Calculated properties

According to r2SCAN meta-GGA, In2GaSb3 [P3m1, trigonal] has a near-Fermi-level density of states (DOS, window half-width ≈ 0.2 eV) of 0.024 states/eV per atom.
At the DFT (PBEsol) level, RbKSeS [P3m1, trigonal] shows a CBM effective mass of 0.36 mₑ.
According to r2SCAN meta-GGA, ZnGaAl [F-43m, cubic] (remark: without LO-TO splitting) has a maximum zone-center phonon frequency (no LO-TO splitting) of 232 1/cm.
In experiments on unstrained AlP (zincblende, F-43m), the band gap is 2.45 eV (298 K, indirect). At the DFT (PBEsol) level, AlP [P4_2/mnm, tetragonal] (+3% uniaxial strain along [001], other dimensions held) shows a calculated band gap of 1.4 eV.